Calculated properties

[HSE06 with spin-orbit coupling] LiBi3O8 (Cmmm): calculated band gap = 0.81 eV
[r2SCAN+rVV10] ordered Ga0.2Al0.8N (R3m): density = 3.89 g/cm³, energy above competing phases = 15 meV/atom, cohesive energy = 5.67 eV/atom
[DFT (r2SCAN)] Nb5Sb4 (120) surface (I4/m): surface energy = 0.95 J/m2
[r2SCAN+rVV10] Cu6Ge4Si6P12S (I-43m): magnetic moment = 0.00 μB/atom
[RPBE] Heusler Cu2TiIn (Fm-3m), (110) surface, slab: large: adsorption energy of H by RPBE = -0.49 eV
[G0W0@r2SCAN, with the vacuum from r2SCAN] Sc4In2O9 (P-3c1), (01-12) surface: ionisation energy by G0W0 at the most stable face = 7.23 eV, electron affinity by G0W0 at the most stable face = 1.39 eV
[r2SCAN+rVV10] GdCu8Cd3GaGe3Te4Se12 (Pm): volume = 24.0 Å³/atom
[DFT (r2SCAN)] V5B12 (R-3m): bulk modulus = 272 GPa
[DFT (r2SCAN)] Y2SnTe (R-3m): shear modulus = 34 GPa, Young's modulus = 84 GPa
[DFT (r2SCAN)] Nb3Rh2B4 (Immm), (010) surface: work function = 4.52 eV
[DFT (r2SCAN)] YPd5Tl2 (I4/mmm): bulk modulus = 47 GPa
[DFT (r2SCAN)] FeCo2As3 (Pnma): density = 8.23 g/cm³, energy above competing phases = 114 meV/atom, cohesive energy = 3.94 eV/atom, states at Fermi level = 0.35 per eV per atom
[DFT (r2SCAN)] Y3CuSiS7 (P63): calculated band gap = 2.06 eV
[DFT (r2SCAN)] Pt2In3 (P-3m1): volume = 20.1 Å³/atom
[DFT (r2SCAN)] TiC (P63/mmc), dilute Cu solute: heat of solution of Cu = 2.23 eV, heat of solution of Cu at saturation = 2.23 eV, change of volume by one atom of Cu = 8.7 Å³, excess of the heat at saturation over that from the element = 0.00 eV
[r2SCAN+rVV10] LiTlBa2Mg4W2O8(PO4)4 (R3): density = 5.10 g/cm³, cohesive energy = 5.69 eV/atom